rhombohedral NiBa3O4 in R-3c, No. 167, Nb on the Ni site, substituted fraction x = 1/4
functional: r2SCAN meta-GGA
a-axis lattice constant: 7.890 Å
length of lattice vector c: 16.80 Å
avg. dopant–NN distance (3 neighbors): 1.844 Å
volumetric strain based on volume per atom: 2.420 %

rhombohedral Al6GaSb7 in R3m, No. 160, neutral Sb-site vacancy (site 2 of 7), cell size N_atoms = 42
functional: HISS
theoretical E_LUMO − E_HOMO: 0.000 eV

ScU3Re8 in P3m1
functional: DFT-LDA
remark: doubtful: it includes the strain energy of another functional's geometry
formation energy per atom: 0.06 eV atom⁻¹

tetragonal Fe2MnScC in P4/mmm, No. 123, P on the C site, substituted fraction x = 1/8
functional: DFT (PBEsol)
DOS within ~0.4 eV of EF: 0.956 states/eV per atom
total spin magnetic moment of the cell: 0.000 μ_B
largest local spin magnetic moment μ_spin: 1.548 μ_B

ZrSnS3Se in C2/m, In substituting for Sn (next to 4 S and 2 Se), 1 in 4
functional: vdW-DF-cx
remark: doubtful: it includes the strain energy of another functional's geometry
energy of substitution: 0.40 eV

hexagonal Ni2Fe in P-62m, No. 189, (10-10) surface, 11.7 Å thick film
functional: HSE12
theoretical E_gap: 0.00 eV

D023 Ag3Mg, (100) surface, 4.1 Å thick film
functional: HSE06 hybrid DFT
remark: doubtful
DOS within ~0.2 eV of EF: 0.418 states/eV per atom

monoclinic ScLu3C2F4 in Cm, No. 8
functional: HSE06 hybrid DFT
average volume per atom: 13.6 Å3/atom

Sc2ZrIn in I-4m2
functional: r2SCAN meta-GGA
formation energy per atom: -0.29 eV atom⁻¹

WTaAs3 in C2/m, (100) surface, 11.0 Å film
functional: DFT (PBEsol)
WF: 4.95 eV

monoclinic BiSn2Au6 in C2/c, No. 15, (001) surface, 3.5 Å thick film
functional: HSE06 hybrid DFT
WF: 4.41 eV

tetragonal InCuMg2S4 in I-42m, No. 121, (100) surface, 8.4 Å thick film
functional: PBEsol+D3(BJ)
theoretical E_gap: 1.22 eV

BaSr2CaTe4 in P2/m, Sb substituting for Te (next to 1 Ba, 2 Ca and 3 Sr), 1 in 16
functional: r2SCAN meta-GGA
total spin magnetic moment of the cell: 1 μ_B
largest local spin magnetic moment μ_spin: 0.531 μ_B

tetragonal SnGa3Ir4Ca2 in P-4m2, No. 115, neutral Sn-on-Ir antisite (site 2 of 3), 30-atom cell, chemical potentials of the pure elements
functional: DFT-LDA
remark: doubtful: it includes the strain energy of another functional's geometry
defect formation enthalpy ΔHf: 0.77 eV

orthorhombic Ge2Te2S in Cmc2_1, No. 36, (100) surface, 3.8 Å thick film
functional: DFT (PBEsol)
WF: 5.00 eV

monoclinic AlGa3InP5 in Cm, No. 8, (010) surface, 5.9 Å thick film
functional: HSE06 hybrid DFT
surface energy σ: 0.88 J/m²